Calculated properties

Formula	Symmetry	Case	Theory	Calculated band gap [eV]
ordered Hf0.5Zr0.5N	P4/mmm	under 6 GPa	rSCAN	0.00